Crystal; Space group; System; Theory; Remark; Result
Ta4CN (010) surface; #12; 7.7 Å thick film; GGA-PBEsol; -; density of states within about 0.2 eV of the Fermi level 0.686 states/eV per atom
Zr2O; -; slab cut parallel to the (010) plane, around 8 Å in thickness; MS1; -; density of states within about 0.2 eV of the Fermi level 1.135 states/eV per atom
MgIr4 (110) surface; #87; 12.9 Å thick film; GGA-PBEsol; -; density of states within about 0.2 eV of the Fermi level 0.838 states/eV per atom
double perovskite Y2CoMnO6 (010) surface; -; 8.3 Å thick film; r2SCAN+rVV10; -; "density of states within about 0.2 eV of the Fermi level 0.248 states/eV per atom; spin polarisation near the Fermi level -48.20 %; largest spin moment on one atom 3.161 μB"
AuAg8; I4/mmm; -; GAM; -; density of states within about 0.2 eV of the Fermi level 0.255 states/eV per atom
GaGe2Bi; #122; -; HSE; -; density of states within about 0.2 eV of the Fermi level 0.035 states/eV per atom
TiAuAl (110) surface; #107; 4.1 Å thick film; r2SCAN+rVV10; -; density of states within about 0.2 eV of the Fermi level 1.315 states/eV per atom
W8Cr; #139; -; optB86b-vdW; -; density of states within about 0.2 eV of the Fermi level 0.504 states/eV per atom
TiTe5; #63; 2D slab, number of layers: 2; r²SCAN; -; density of states within about 0.2 eV of the Fermi level 0.116 states/eV per atom
Sc2Pd2Sn (0001) surface; #166; 4.9 Å thick film; GGA-PBEsol; -; density of states within about 0.2 eV of the Fermi level 0.895 states/eV per atom
La3Ni2Ge2 (100) surface; #71; 8.5 Å thick film; r²SCAN; -; density of states within about 0.2 eV of the Fermi level 0.846 states/eV per atom
MnGa3 (100) surface; #136; 6.2 Å thick film; GGA-PBEsol; doubtful; "density of states within about 0.2 eV of the Fermi level 0.530 states/eV per atom; spin polarisation near the Fermi level 16.34 %; largest spin moment on one atom 2.782 μB"
Mg3LaY2Ir3 (010) surface; #38; 18.8 Å thick film; vdW-DF-C09; -; density of states within about 0.2 eV of the Fermi level 0.461 states/eV per atom
Y6Au5Sn (010) surface; #65; 7.6 Å thick film; r²SCAN; -; density of states within about 0.2 eV of the Fermi level 0.684 states/eV per atom
Y2FeCo3 (10-10) surface; #194; 8.8 Å thick film; optPBE-vdW; -; "density of states within about 0.2 eV of the Fermi level 1.141 states/eV per atom; spin polarisation near the Fermi level -50.84 %; largest spin moment on one atom 2.201 μB"
Pd2NiAu3Sn6 (110) surface; #12; 8.1 Å thick film; GGA-PBEsol; -; density of states within about 0.2 eV of the Fermi level 0.536 states/eV per atom
Ta2MoSi2 (100) surface; #127; 13.1 Å thick film; HSE; -; density of states within about 0.2 eV of the Fermi level 0.315 states/eV per atom
MoGeSi (100) surface; #129; 8.5 Å thick film; r²SCAN; -; density of states within about 0.2 eV of the Fermi level 0.463 states/eV per atom
TaW2Mo (110) surface; #99; 4.5 Å thick film; HSE; -; density of states within about 0.2 eV of the Fermi level 0.886 states/eV per atom
Hf3RuPd2; P4/mmm; (110) surface, 9.0 Å film; HISS; -; density of states within about 0.2 eV of the Fermi level 0.487 states/eV per atom
Pt2CuIn; #139; -; MS0; -; "density of states within about 0.2 eV of the Fermi level 0.277 states/eV per atom; mean Fermi velocity 9.539 10⁵ m/s"
MgPtIn; F-43m; (110) surface, 13.4 Å film; GGA-PBEsol; -; density of states within about 0.2 eV of the Fermi level 0.523 states/eV per atom
SrZn2AlSi; #107; -; HSE12s; -; density of states within about 0.2 eV of the Fermi level 0.203 states/eV per atom
AuAg5Zn6; Cmmm; (010) surface, 13.1 Å film; r²SCAN; -; density of states within about 0.2 eV of the Fermi level 0.290 states/eV per atom